Simulation summary

Nb3GeN (Cmcm, orthorhombic) / r²SCAN / net magnetic moment μ: 0.00 μB/atom
ScTe2S (Cmcm, orthorhombic) / r2SCAN+D4 / net magnetic moment μ: 0.00 μB/atom
Fe4CoBi5O15 (P1, triclinic) / r²SCAN / net magnetic moment μ: 0.00 μB/atom
Mo2TaB2 (P4/mbm, tetragonal) / r²SCAN / net magnetic moment μ: 0.00 μB/atom
Y2Ru2Si (Immm) / r²SCAN / net magnetic moment μ: 0.00 μB/atom
Ga3FeMn2 (Cmce, orthorhombic) / r²SCAN / net magnetic moment μ: 0.00 μB/atom
Bi2Pb2Te4S (P-3m1, trigonal) / HSE06+D3 / net magnetic moment μ: 0.00 μB/atom
Ba5Ga4Se10 (Fmm2) / r2SCAN+rVV10 / net magnetic moment μ: 0.00 μB/atom
Bi2BaF8 (C2/m, monoclinic) / r2SCAN+rVV10 / net magnetic moment μ: 0.00 μB/atom
CaPd3Sb2 (C2/m) / r²SCAN / net magnetic moment μ: 0.00 μB/atom
ZnYRbTe3 (Cmcm, orthorhombic) / HSE / net magnetic moment μ: 0.00 μB/atom
Al4AuErSi2 (R-3m, rhombohedral) / r²SCAN (remark: 4f moments left out) / net magnetic moment μ: 0.00 μB/atom
NO2AsF6 (P-1, triclinic) / r2SCAN+rVV10 / net magnetic moment μ: 0.00 μB/atom
Cd2HgGd (Cmcm, orthorhombic) / r²SCAN / net magnetic moment μ: 0.00 μB/atom
Sb2AsSe (R-3m) / r2SCAN+rVV10 / net magnetic moment μ: 0.00 μB/atom
orthorhombic ZnSb (Pbca, orthorhombic) / r2SCANh / net magnetic moment μ: 0.00 μB/atom